DFT results

Crystal; Symmetry; Case; Theory; Net magnetic moment [μB/atom]
Zr2VSe6; R-3; sheet, 2L; BEEF-vdW; 0.12
HgIrCl6; C2; sheet, 1L nanosheet; rev-vdW-DF2; 0.12
(11-20)-oriented LiNbO3-type LiUO3 surface; -; 5.4 Å thin film; GGA-PBEsol; 0.20
RbCrSe2; R3m; -; mBEEF; 0.75
NaCoNi2O6; C2/m; (010) surface, 12.5 Å film; GGA-PBEsol; 0.13
(100)-oriented H2V2O5 surface; C2/m; 6.0 Å thin film; r2SCAN+D3(BJ); 0.22
VCoAs; -; (110) film, thickness ≈ 8 Å, indices referred to the ordered cell, Ru substituted for the outermost Co; GGA-PBEsol; 0.11
(110)-oriented Ba2LaRhO6 surface; Fm-3m; 9.0 Å thin film; r2SCAN+D3(BJ); 0.20